Rh in Fm-3m, titanium atoms randomly occupying rhodium lattice sites, 2.9 per 100 lattice sites; LDA on PBEsol geometries; density of states at the Fermi level 1.2 states/(eV atom)
Mo in Im-3m, bromine atoms randomly occupying molybdenum lattice sites, 3.0 per 100 lattice sites; r2SCAN on PBEsol geometries; density of states at the Fermi level 0.56 states/(eV atom)